First-principles data

[RPBE//r2SCAN+rVV10] Cl-passivated Si(110), reaction GeH2(g) + Cl* → GeH2Cl* (insertion in a surface bond) at a surface Si atom, 1.25 nm² cell (remark: not checked against measurements; includes the strain of a crowded layer): activation barrier relative to the adsorbed state = 0.90 eV, E_TS − E(separated reactants) = 0.96 eV, barrier for the reverse reaction = 0.09 eV, energetic span of the reaction path (largest rise from any state to a later one) = 0.96 eV